Calculated properties

Pt-Al compound PtAl<sub>3</sub> [No. 166] / LDA (VWN) / density of states within about 0.2 eV of the Fermi level: 0.299 states/eV per atom / mean Fermi velocity: 7.012 10⁵ m/s
rhenium platinum antimonide RePtSb [No. 216], on the lattice of MnPtSb / DFT-r2SCAN / density of states within about 0.2 eV of the Fermi level: 0.593 states/eV per atom / mean Fermi velocity: 4.123 10⁵ m/s / spin polarisation near the Fermi level: -33.28 % / largest spin moment on one atom: 3.131 μB
SnCd<sub>3</sub>Se<sub>2</sub>Te<sub>2</sub> [No. 12], +2% biaxial strain in the (001) plane, other dimensions held / DFT-PBEsol / density of states within about 0.2 eV of the Fermi level: 0.129 states/eV per atom / mean in-plane stress, positive in tension: 2.341 GPa
W2AlN3 [Immm] / SCAN / density of states within about 0.2 eV of the Fermi level: 0.248 states/eV per atom